DFT results

MgVPCl (No. 123), (001) biaxial strain, ε = -2.25% / r²SCAN+rVV10 (remark: doubtful) / density of states within about 0.4 eV of the Fermi level 0.345 states/eV per atom
BaSrCuO₃ (No. 44), (001) biaxial strain, ε = -2.25% / SevenNet-l3i5 (machine-learned potential) / volume 15.9 Å³/atom
ordered Cs₀.₅Rb₀.₅Cl (No. 164) / GW (G0W0 from PBE) / calculated band gap 7.62 eV
BiCl₃, 2D form / r²SCAN / electron affinity 4.25 eV
ordered Sn₀.₅Ge₀.₅Se (No. 166), uniaxial [1-100] strain of +1.5%, laterally clamped / PET-OMAD-S (machine-learned potential) / energy relative to the unstrained cell 1.627 meV/atom / uniaxial stress, positive in tension 1.431 GPa
WRe3O12 (Pmm2), +1.6% uniaxial strain along [100] / rVV10 / lattice constant a 3.835 Å / lattice constant b 3.794 Å / lattice constant c 13.87 Å / density 7.687 g/cm³ / mean distance to the nearest neighbour 1.826 Å / shortest distance from W to its first shell of neighbours 1.713 Å
LaTaO4 (P21/c) / r²SCAN / calculated smallest direct gap 3.266 eV
YScGaN3 (P3m1) / rSCAN / calculated smallest direct gap 2.254 eV
Ta3NbN4 (C2), +2.25% shear strain between [010] and [100] / SevenNet-0 (machine-learned potential) / energy relative to the unstrained cell 2.350 meV/atom / shear stress 3.023 GPa
ZnVO₃ (No. 63) / r²SCAN / magnetic moment 0.20 μB/atom
zinc-blende ZnO, uniaxial [111] strain of +3%, laterally clamped / RPBE / calculated smallest direct gap 0.859 eV [expt.: unstrained ZnO (zinc blende, F-43m): band gap = 3.27 eV]
B2 MgY (No. 221) / PBE / elastic Debye temperature 273.4 K
Fe₃Co₁₀Pt (No. 156), (0001) biaxial strain, ε = -2% / PET-OMat-S (machine-learned potential) / volume 10.9 Å³/atom
Cu₂TlS₂ (No. 139) / PBE / resistivity times mean free path, ρλ (along c) 53.12 10⁻¹⁶ Ω m²
D022 MoAl₃ / PET-MAD-S 1.6 (machine-learned potential) / elastic constant C11 157.5 GPa / elastic constant C12 184.2 GPa / elastic constant C13 58.87 GPa / elastic constant C33 271.2 GPa / elastic constant C44 94.43 GPa
ordered Sn₀.₀₆₂₅Si₀.₄₃₇₅Ge₀.₅ (No. 6), (100) biaxial strain, ε∥ = +2%, ε⊥ = 0 / PBEsol / energy relative to the unstrained cell 9.475 meV/atom / mean in-plane stress, positive in tension 3.417 GPa
In2PN (P-4m2) / LDA / lowest optical phonon at the zone centre (negative if imaginary) 85.47 cm⁻¹
ordered CdSe₀.₂₅S₀.₇₅ (No. 215) / PBEsol (remark: without LO-TO splitting) / highest zone-center phonon 277 cm-1
Ca2MnVO6 (P4/mmm) / PBE / volume 10.9 Å³/atom
ordered Cd₀.₂Zn₀.₈Te (No. 119), +1% [001] uniaxial strain / PBE / electron effective mass 0.09 m_e
BaPd₂Sb₂ (No. 123) / PET-OMat-S (machine-learned potential) / lowest optical phonon at the zone centre (negative if imaginary) 46.47 cm⁻¹
PbSn₃S₄ (No. 166) / MACE-MPA-0 (machine-learned potential) / bulk modulus 55 GPa
Pt₃PdSi₂ (No. 38), (010) biaxial strain, ε = +2% / WC / calculated band gap 0.00 eV
ordered Zr₁.₅Ti₁.₅Hg (No. 155), (10-10) biaxial strain, ε = +2% / PBEsol / calculated band gap 0.00 eV